NaCaVCl6 (P-31c); r²SCAN+U+rVV10; mean Bader charge on sodium atoms: 0.89 e; mean Bader charge on calcium atoms: 1.60 e; mean Bader charge on vanadium atoms: 1.80 e; mean Bader charge on chlorine atoms: -0.71 e
CoIn3 (P42/mnm); r2SCAN (remark: metallic, and in good metals electrons carry most of the heat); electron thermal conductivity ke at 300 K (WF law): 17 W/mK; B/G: 1.74; P-wave velocity VP: 4.24 km/s; transverse wave speed cT: 2.42 km/s; mean acoustic wave velocity: 2.69 km/s; TD: 293 K; minimum lattice contribution to the thermal conductivity: 0.68 W/mK
Cu3MnS4 (Pmn21); r2SCAN; n(Cu 3d) per atom summed over filled states: 9.6; normalized first moment of the occupied Cu 3d projected density of states about EF: -2.63 eV; n(Mn 3d) per atom summed over filled states: 5.4; normalized first moment of the occupied Mn 3d projected density of states about EF: -2.98 eV; n(S 3p) per atom summed over filled states: 4.8; normalized first moment of the occupied S 3p projected density of states about EF: -3.73 eV
Nb14MoGa (P4/mmm); r2SCAN; CIELAB lightness: 82; color coordinate a*: 4; color parameter b*: 4; chroma (C*ab): 6